Calculations on an O atom (bonded to 1 Ga and 2 Zn at 1.90 to 1.95 Å) in amorphous Ga-Zn oxide (Ga:Zn = 2:1) (defect-free, quenched sample 2) with DFT-r2SCAN (remark: such values missed their lab check; a learned potential made the glass) yield a quadrupole coupling C_Q of ¹⁷O of 4.07 MHz and a field-gradient asymmetry η of 0.42.
Calculations on Mg on Si's site in beta-Si3N4 in P63/m (charge 0, spin 1, about Cs symmetry, nucleus: N with 3 Si at 1.72 to 1.74 Å, 5.58 Å from the atom with the most spin, mean of 2 alike) with r2SCAN on HSE06 geometries (remark: in a test radical the isotropic part was over 25% off the all-electron value) yield an isotropic ¹⁴N hyperfine coupling a of 1.30 MHz and an axial ¹⁴N hyperfine coupling b (A∥ = a + 2b) of 0.91 MHz.
Calculations on Re adatom on substrate-free graphene with a nanopore of four missing atoms (one C and its three nearest neighbours) (where the adatom comes to rest) with r2SCAN+rVV10 (remark: this method missed its lab check) yield a distance from the sheet's mid-plane of 0.00 Å.
Calculations on the N_O defect in amorphous Ga2O3 (O site, pre-defect bonds to Ga of 1.90/1.90/1.98 Å, EF = EC, vs. ½N2 and ½O2) with DFT-r2SCAN (remark: a learned potential made the glass; not checked against measurements, and a related check on crystals missed; one site in one model) yield a formation energy (charge +1) of 6.69 eV and a formation energy (charge -1) of 3.11 eV.
Calculations on adsorbed N2H4 on Rh(111) with rev-vdW-DF2 yield a zero-point energy change on adsorption of 0.08 eV, a net Bader charge on the adsorbate of 0.26 e, a work function change on adsorption (one adsorbate per 1.01 nm²) of -1.51 eV and a highest harmonic wavenumber of the adsorbate of 3384 cm-1.
With PBE0-D3(BJ)//ωB97X-D3(BJ), we obtain for the gas-phase ion-pair formation e⁻ + Nb(NtBu)H → Nb(NtBu)⁺ + H⁻ + e⁻ (remark: not checked against measurements) a thermochemical threshold energy at 0 K of 8.58 eV.
With r2SCAN ΔSCF on r2SCAN+rVV10 geometries, we obtain for an N atom (bonded to 2 H and C, and to Ga of the surface; donating an H bond to O) of intact adsorbed aniline on OH-terminated amorphous InGaZnO4 (6.9 OH nm⁻²) (0.86 nm⁻² coverage) (remark: not checked against measurements; one small patch, and a learned potential made the glass; the surface is metastable, as it has a lower form) a core-level N 1s binding-energy shift (relative to N bonded to 2 H and C in gaseous aniline) of -0.24 eV, an initial-state part of the N 1s shift (relative to N bonded to 2 H and C in gaseous aniline) of 1.23 eV and a final-state (screening) part of the N 1s shift (relative to N bonded to 2 H and C in gaseous aniline) of -1.47 eV.
With DFT-r2SCAN, we obtain for the Σ13 (320)[001] symmetric tilt grain boundary in β-Sn (remark: not checked against measurements; r2SCAN puts another bulk phase lower; may depend on the cell's size) a work of separation of 0.74 J/m².
Calculations on polar orthorhombic ZrO2 with Ge substituting for 6.25% of the cations (-2% biaxially strained (001) film, disorder represented by a single Zr30Ge2O64 SQS, concerted polarization flip along the tetragonal pathway) with DFT-PBEsol (remark: not checked against measurements) yield a switching barrier of 26.7 meV per formula unit, an energy of the reversed state relative to the start, with the dopants left in place of 9.4 meV per formula unit and a spontaneous polarization (half the charge switched along c) of 52.7 μC/cm².
With r2SCAN+rVV10, we obtain for ZnEt2 adsorbed on hydroxylated wurtzite ZnO(10-10), with 3.0 terminal OH, 3.0 bridging OH and 3.0 H2O per nm² (0.75 intact molecules per nm²) a shortest bond from adsorbate Zn to surface O of 2.42 Å and a largest change in Zn-C bond length on adsorption of 0.026 Å.
Calculations on O-doped wurtzite Ga0.75Sc0.25N with O on 12.5% of anion sites and charge-compensating vacancies on 4.17% of cation sites (fully relaxed, single Ga34Sc12N42O6 SQS) with r2SCAN+rVV10 yield a mean Born effective charge of Ga (perpendicular to c) of 2.69 e, a mean Born effective charge of Ga (along c) of 2.78 e, a mean Born effective charge of Sc (perpendicular to c) of 3.08 e, a mean Born effective charge of Sc (along c) of 3.20 e, a mean Born effective charge of N (perpendicular to c) of -2.74 e and a mean Born effective charge of N (along c) of -2.75 e.
With DFT-r2SCAN, we obtain for wurtzite-structure Al0.67Sc0.33N with 2.08% of its cation sites occupied by Gd (σ = 0, monodomain, single SQS configuration, Al31Sc16GdN48) (remark: not checked against measurements) a piezoelectric constant e33 of 2.43 C/m², a piezoelectric constant e31 of -0.69 C/m², a piezoelectric constant e15 of -0.25 C/m² and a piezoelectric constant e31,f of a clamped film of -2.21 C/m².
With r2SCAN ΔSCF, we obtain for the nearest metal to an H on metal at an O vacancy holding one H (charge -1; with two electrons trapped on metals) in amorphous In-Ga-Zn oxide (In:Ga:Zn = 1:3:6) (remark: not checked against measurements; a learned potential made the glass; without the cell's charged background, about 0.2 eV higher per unit of positive charge; some sites may ionize in a larger cell; some sites include a lasting rearrangement of the glass; most sites are probably less stable than at charge +1) a core-level Zn 2p binding-energy shift (relative to its element's mean in the defect-free film, mean over 4 sites where that is Zn) of -0.09 eV, a core-level Zn 2p binding-energy shift (relative to its element's mean in the defect-free film, lowest of 4 sites where that is Zn) of -0.31 eV and a core-level Zn 2p binding-energy shift (relative to its element's mean in the defect-free film, highest of 4 sites where that is Zn) of -0.01 eV.
Calculations on ScPdGa in Pnma (geometry optimized at the r²SCAN level, axis convention b < a < c) with HSE06 + Boltzmann transport with a constant mean free path (remark: the same calculation in r2SCAN missed its lab check; a component's sign depends on the scattering that is assumed; so anisotropic that a polycrystal's value can lie far from the mean) yield an ordinary weak-field Hall coefficient at 295 K (negative if electron-like) (field along a) of 3.88 ×10⁻¹⁰ m³/C, an ordinary weak-field Hall coefficient at 295 K (negative if electron-like) (field along b) of -0.588 ×10⁻¹⁰ m³/C, an ordinary weak-field Hall coefficient at 295 K (negative if electron-like) (field along c) of -0.617 ×10⁻¹⁰ m³/C and an ordinary weak-field Hall coefficient at 295 K (negative if electron-like) (averaged over directions) of 0.892 ×10⁻¹⁰ m³/C.
With scalar-relativistic PBE0, we obtain for the isolated neutral Rh–Ta diatomic system (lowest-lying state found, measured from the free-atom dissociation limit) (remark: not checked against measurements; lacks spin-orbit coupling, which matters here) an interaction energy (1.1 Å apart) of 131.0 eV, an interaction energy (1.2 Å apart) of 78.00 eV, an interaction energy (1.3 Å apart) of 45.10 eV, an interaction energy (1.4 Å apart) of 24.77 eV, an interaction energy (1.5 Å apart) of 12.31 eV and an interaction energy (1.6 Å apart) of 4.787 eV.
With PBE0-D3(BJ)//ωB97X-D3(BJ), we obtain for the gas-phase EI fragmentation RuF4 + e⁻ → [RuF3]⁺ + F + 2e⁻ (remark: not checked against measurements; a ground state's spin is unsure) a thermochemical threshold energy at 0 K of 14.06 eV.
With RPBE//rev-vdW-DF2, we obtain for the reaction CH2NH2* → CHNH2* + H* on Sc/Si-terminated ScSi(010) (axes c < a < b) (remark: not checked against measurements) a reaction energy (each species adsorbed separately) of 0.84 eV.
With DFT-r2SCAN, we obtain for interfacial Sn in the Mo(110)/Ti-TiN(111) coincidence interface (Ti-terminated TiN) (one impurity atom per 0.98 nm², near-coincidence match of 14:13 surface cells, in-plane rotation 0.8°, misfit accommodated by straining TiN 0.2% and -2.7%) (remark: this method missed its lab check; an idealized interface, with no sites tried inside the TiN) a Rice-Wang change in the work of separation per solute atom (negative if embrittling) (solute on the Mo fracture surface) of -1.64 eV and a change in the work of separation per area (solute on the Mo fracture surface) of -0.27 J/m².
With PBE0-D3(BJ) on r2SCAN+rVV10 geometries, we obtain for one CO2 molecule in Si22C22O33H66 model of organosilicate glass (SiCOH) with a methyl-to-silicon ratio of 1 (at one supercell's bottleneck, with a closest O–H contact of 2.30 Å and its centre 1.13 Å from the nearest atom of the empty host) (remark: not checked against measurements; the glass is a bond-switching model) a barrier to permeation (highest point of the easiest path through the glass, relative to the free gas) of 0.51 eV and a barrier to diffusion (highest point of the easiest path through the glass, relative to the lowest site) of 0.78 eV.
Calculations on an isolated pair of neutral Ru and Sn atoms (lowest electronic state found, head-on collision, by centre-of-mass energy) with scalar-relativistic r2SCAN (remark: not checked against measurements) yield a distance of closest approach (at 1000 eV) of 0.705 Å and a distance of closest approach (at 3000 eV) of 0.508 Å.
Calculations on an O atom (bonded to 4 In at 2.10 to 2.37 Å) in amorphous In-Zn oxide (In:Zn = 5:1) (defect-free, quenched sample 2) with DFT-r2SCAN (remark: such values missed their lab check; a learned potential made the glass) yield a quadrupole coupling C_Q of ¹⁷O of 2.83 MHz and a field-gradient asymmetry η of 0.34.
Calculations on an anatase cell of 8 TiO2 units with 1 Be and 2 Ta occupying Ti positions (most stable configuration found, fully relaxed cell, P1 symmetry, ideal anatase axes with a ≤ b) with DFT (LDA) (remark: the same calculation in r2SCAN+rVV10 missed its lab check; the cell is polar, so this may be a frozen ferroelectric's response) yield a soft-mode frequency along a of 217 cm-1, a soft-mode frequency along b of 249 cm-1, a soft-mode frequency along c of 386 cm-1, a soft-mode share of the ionic permittivity along a of 0.16, a soft-mode share of the ionic permittivity along b of 0.26 and a soft-mode share of the ionic permittivity along c of 0.13.
Calculations on Cl trapped at a vacancy of N in TaN in P-62m (Cl next to 5 Ta and 4 N) with RPBE on rescaled r2SCAN geometries (remark: not checked against measurements; the small cell strains the interstitial, raising its energy) yield a binding energy of interstitial Cl to the vacancy (positive if they attract, without zero-point energy) of 3.26 eV and a binding energy of interstitial Cl to the vacancy (positive if they attract, with zero-point energy from r2SCAN) of 3.25 eV.
With CCSD(T)//ωB97X-D3(BJ), we obtain for the gas-phase formation of Ga(SiHCl2)F2 and HF from GaF3 and SiH2Cl2 by silylation (remark: not checked against measurements; its basis overbinds saddles with such heavy atoms, so the barrier is probably too low) an activation enthalpy at 298 K (from separated reactants, singlet path) of 141.3 kJ/mol.